Calculated properties

With LAK on r2SCAN geometries, we obtain for an In atom (bonded to 5 O; 3.51 Å from the defect) at an O vacancy (charge 0; the missing O was bonded to 1 In and 3 Zn; nearest metals Zn at 1.7 Å, Zn at 1.8 Å, In at 2.2 Å, Zn at 2.7 Å and In at 3.0 Å) in amorphous InZnO_x (In/Zn = 1/2) (remark: such values missed their lab check, which had only other elements; a learned potential made the glass; it may ionize in a larger cell; includes a lasting rearrangement of the glass) a ¹¹⁵In quadrupolar coupling constant C_Q of -273 MHz. Calculations on an In atom (with a share of the trapped electrons; neighbours O at 2.13, 2.21, 2.28 and 2.31 Å; nearest metal Ga at 2.60 Å; 1.92 Å from the defect) at an O vacancy with one H 3.2 Å away (charge -1; as H on metal; the missing O was bonded to 2 In, 1 Ga and 1 Zn; the metals nearest to the vacant site are Ga at 1.5 Å, In at 1.9 Å, In at 2.1 Å, Ga at 3.7 Å and In at 3.8 Å) in non-crystalline In–Ga–Zn oxide with [In]:[Ga]:[Zn] = 4:1:1 with LAK on r2SCAN geometries (remark: such values missed their lab check, which had only other elements; a learned potential made the glass; it may ionize in a larger cell; metals trap two of the electrons, and in HSE06 such forms are almost never as stable as charge +1; includes a lasting rearrangement of the glass; the sign means little, as η is near 1) yield a ¹¹⁵In quadrupolar coupling constant C_Q of -265 MHz and an electric field gradient asymmetry parameter of 0.99. Calculations on an In atom (bonded to 6 O at 2.11 to 2.39 Å) in amorphous In2O3 (defect-free, quenched sample 5) with r2SCAN with semicore states (remark: such values missed their lab check, which had only other elements; a learned potential made the glass) yield a ¹¹⁵In quadrupolar coupling constant C_Q of -135 MHz. Calculations on an In atom (bonded to 5 O and 1 H; to 6 O without the defect; 2.23 Å from the defect) at an O vacancy holding two H (charge +2; as one H on metal and a hydroxyl; the missing O was bonded to 3 In and 1 Ga; nearest metals In at 2.1 Å, In at 2.2 Å, Ga at 2.4 Å, In at 2.4 Å and Ga at 3.7 Å) in non-crystalline In–Ga–Zn oxide with [In]:[Ga]:[Zn] = 3:2:1 with r2SCAN (remark: such values missed their lab check, which had only other elements; a learned potential made the glass) yield a ¹¹⁵In quadrupolar coupling constant C_Q of 194 MHz and an electric field gradient asymmetry parameter of 0.84.